Calculated properties

| Formula | Space group | Functional | Theoretical density [g/cm3] | Energy above the convex hull of competing phases [meV/atom] | Cohesive energy per atom [eV/atom] | Total density of states (TDOS) at E$_F$ [per eV per atom] |
|---|---|---|---|---|---|---|
| Mn$_3$Sn$_2$ | Pnma | r2SCAN | 7.19 | -15 | 3.29 | 0.60 |